Simulation summary

Ir2Si3 (space group P-3m1), Ge substituting for Si (6-fold site), 1 in 18 by r2SCAN => electronic density of states near the Fermi level (within about 0.4 eV) 0.217 states/eV per atom
HfZr3 (space group P63/mmc), Sc substituting for Hf, 1 in 6 by PBEsol => electronic density of states near the Fermi level (within about 0.4 eV) 0.993 states/eV per atom
CuRu₃ (space group #221) by PBE => electronic density of states near the Fermi level (within about 0.4 eV) 1.326 states/eV per atom, spin polarization ratio near the Fermi energy 5.63 %, maximum site-projected spin moment 0.457 Bohr magnetons
TiMo7N8 (space group P3m1), C substituting for N (site 2 of 4), 1 in 16 by PBE => electronic density of states near the Fermi level (within about 0.4 eV) 0.456 states/eV per atom
NbWSe₃Te (space group #156), Bi atom occupying a Te lattice site, dopant: Bi, 25% by optB86b-vdW => electronic density of states near the Fermi level (within about 0.4 eV) 0.399 states/eV per atom
Ba₂TiTaO₆ (space group #123), neutral Ba vacancy, 30-atom supercell by PBE => electronic density of states near the Fermi level (within about 0.4 eV) 0.144 states/eV per atom
Li₇Pb₂ (space group #65) by PW91 => electronic density of states near the Fermi level (within about 0.4 eV) 0.207 states/eV per atom
SrCuP (space group P63/mmc), Ni substituting for Cu, 25% Ni by LAK => electronic density of states near the Fermi level (within about 0.4 eV) 0.211 states/eV per atom
AlSb, 2D slab by r2SCAN => electronic density of states near the Fermi level (within about 0.4 eV) 0.486 states/eV per atom
Ga₂Al₂N₂AsP (space group #6) by AM05 => electronic density of states near the Fermi level (within about 0.4 eV) 0.112 states/eV per atom
MnPtPd2Ni4 (space group P4mm), Ir substituting for Pt, 1 in 4 by PBEsol => electronic density of states near the Fermi level (within about 0.4 eV) 1.371 states/eV per atom, spin polarization ratio near the Fermi energy -17.95 %, net spin magnetization integrated over the cell 24.61 Bohr magnetons, maximum site-projected spin moment 3.268 Bohr magnetons
Hf₂TiC₃ (space group #164), neutral C interstitial, 24-atom supercell by r2SCAN => electronic density of states near the Fermi level (within about 0.4 eV) 0.172 states/eV per atom
BaPtSb (space group #187), Fe atom occupying a Pt lattice site, 1/8 substitution by r2SCAN => electronic density of states near the Fermi level (within about 0.4 eV) 0.478 states/eV per atom, spin polarization ratio near the Fermi energy -7.13 %, net spin magnetization integrated over the cell 3.614 Bohr magnetons, maximum site-projected spin moment 3.091 Bohr magnetons
Ti₃Mo₃Ga₄ (space group #38), Si atom occupying a Ga lattice site (site 3 of 3), dopant: Si, 12.5% by PBEsol => electronic density of states near the Fermi level (within about 0.4 eV) 0.465 states/eV per atom
ZrTaTe₄ (space group #164), Br atom occupying a Te lattice site (next to 3 Zr), dopant: Br, 6.25% by rev-vdW-DF2 => electronic density of states near the Fermi level (within about 0.4 eV) 0.516 states/eV per atom
bcc Ta by PBE => electronic density of states near the Fermi level (within about 0.4 eV) 1.299 states/eV per atom